First-principles data

formula, space group, case, functional, result
RhZn13, C2/m, -, PBEsol, average distance from the Rh site to its 12 nearest neighbors 2.597 Å
UV2O6, C2/m, -, PBEsol, magnetic moment per atom 0.44 μB/atom
C16H12Te2, P2_1, -, HSE06+D3, theoretical Eg 2.78 eV
Mn2Ni3, R-3m, -1.2% (10-10) biaxial strain, PBEsol+DMFT, largest screened d-shell local moment in the paramagnetic phase 0.574 μ_B; max. instantaneous d moment 2.123 μ_B; quasiparticle mass enhancement factor m*/mb 1.788
ScPdNS, P4/mmm, -, r2SCAN+SOC, theoretical Eg 0.00 eV
B2 RhAl, Pm-3m, +2% biaxial strain in the (110) plane, TASK, mean density of states in a window of roughly ±0.2 eV centred on EF 0.292 states/eV per atom; average band velocity magnitude at EF 5.778 10⁵ m/s
Ag3SO3F3, R3, -, AM05, theoretical Eg 0.00 eV
Na2TeF6, P-31m, P-31m order with 67% unlike pairs, PBEsol, median photon energy of the optical transitions 8.104 eV; energy relative to the ordered P312 structure -17.25 meV atom⁻¹